First-principles data

Within rev-vdW-DF2, Ag_Ir in IrSi(011) (Si-terminated, site depth 0.8 Å) (shortest axis b, longest axis c) is found to have a z(Ag) − z(top atoms of clean surface) of -0.22 angstrom, a distance of Ag from the ideal lattice position of 0.64 angstrom, a shortest d(Ag–Si) of 2.54 angstrom, a shortest d(Ag–Ir) of 2.78 angstrom, a Bader net atomic charge Q(Ag) of -0.09 e and a largest atomic displacement in the host lattice of 0.25 angstrom.

Within rev-vdW-DF2, a single Ag-for-Sc substitution 2.6 Å under the mixed Al–Sc termination of Al₃Sc(111) is found to have a z(Ag) − z(top atoms of clean surface) of -2.30 angstrom, a distance of Ag from the ideal lattice position of 0.29 angstrom, a shortest d(Ag–Al) of 2.84 angstrom, a Bader net atomic charge Q(Ag) of -0.81 e and a largest atomic displacement in the host lattice of 0.08 angstrom.

Within rev-vdW-DF2, Ag substituting for one Mo atom 2.3 Å beneath the stepped Mo(321) surface is found to have a z(Ag) − z(top atoms of clean surface) of -2.36 angstrom, a distance of Ag from the ideal lattice position of 0.05 angstrom, a shortest d(Ag–Mo) of 2.76 angstrom, a Bader net atomic charge Q(Ag) of -0.51 e and a largest atomic displacement in the host lattice of 0.28 angstrom.